rVV10 predicts that MnTeF [P3m1] (using the MnSeF cell parameters) has a DOS within ~0.2 eV of E_F of 0.359 states/eV per atom, an average v_F of 4.240 10⁵ m/s, a spin polarization near E_F of 57.92 % and a maximum local spin moment of 3.775 μB.

DFT (PBEsol) gives CoO [Cmc2_1] a DOS within ~0.4 eV of E_F of 0.838 states/eV per atom, a largest normal-mode wavenumber at the simulation cell's Brillouin-zone center of 515.0 cm^-1 and a maximum local spin moment of 1.880 μB. Measurements on CoO (rock salt, Fm-3m) find an ordered moment of 3.8 μB (for Co).

HSE06 hybrid DFT gives Ga2C [P6_3/mmc] (using the Al2C cell parameters) a theoretical energy band gap of 0.35 eV.

PET-MAD-S 1.6+D3(BJ) (machine-learned potential) gives ordered Hf0.5Ti0.5S2 [P-3m1] (ε_biax = +3.6% in the (0001) plane) a volume per atom of 21.9 Å³ per atom.